| Compound | Symmetry | Case | Functional | Remark | κL (300 K, defect mass perturbation only) [W m-1 K-1] |
|---|---|---|---|---|---|
| 4H-SiC | P63mc | Au on Si's site, 4H polytype, hexagonal (h) Si site, charge -1, 2 unpaired electrons, no free-carrier scattering, 1e20 defects/cm³, averaged over directions | r2SCAN + T-matrix and Boltzmann transport | this method missed its lab check on dopants that give free carriers; leaves out scattering by the defect's spin or reorientation; the force constants are rough; sensitive to a small gap between the defect's levels | 137 |